cubic Y₂Ni₂O₇ (space group Fd-3m) by r2SCAN+U => gap slope with pressure 10.9 meV/GPa, computed gap slope with log volume -2.26 eV, computed least direct gap slope with log volume -2.26 eV, hydrostatic bulk modulus 207 GPa